Crystal, System, Method, Remark, Zn 1s XPS binding energy shift (initial-state approximation) referenced to the mean of all Zn sites in the defect-free film [eV], Change in the atom's initial-state Zn 1s binding energy on introducing the defect [eV]
amorphous InGaZnO₄, "Zn atom (bonded to 4 O; 3.91 Å from the defect) at an O vacancy holding one H (charge +1; as H on metal; the missing O was bonded to 1 In and 3 Ga; nearest metals Ga at 2.0 Å, Ga at 2.3 Å, Ga at 2.4 Å, In at 2.5 Å and Ga at 3.7 Å)", r2SCAN meta-GGA, "not checked against measurements; a learned potential made the glass; without the cell's charged background, about 0.2 eV higher per unit of positive charge; with the core hole its sign may differ", 0.29, 0.19